* spinel CdIn₂S₄: B3LYP unit-cell parameter a 11.070 Å [measured: a = 10.819 Å (spinel)]
* orthorhombic K₂SO₄: r²SCAN shear modulus of a randomly oriented polycrystal 18.6 GPa, isotropic Young's modulus 47.3 GPa, effective isotropic Poisson ratio 0.271, elastic constant C11 63.1 GPa, elastic constant C12 23.5 GPa, elastic constant C13 22.0 GPa [measured: shear modulus = 17.4 GPa, Young's modulus = 44.1 GPa, Poisson's ratio = 0.27]